F at the (21-31) twin interface of hcp Ru, Ru-site substitution at the loosest site, GB area per solute 0.93 nm² / DFT-r2SCAN (remark: this method missed its lab check) / E_seg relative to a substitutional site in bulk Ru (negative if bound) -2.05 eV
P at the Ru(0001)/N-terminated wurtzite AlN(000-1) coincidence interface, solute replacing the most open Ru atom, one per 0.76 nm², 4:3 surface-cell coincidence, 30° rotation, strain on AlN 0.5% and 0.5% / DFT-r2SCAN (remark: not checked against measurements; an idealized interface, with no sites tried inside the AlN) / E_seg relative to a substitutional site in bulk Ru (negative if bound) -1.78 eV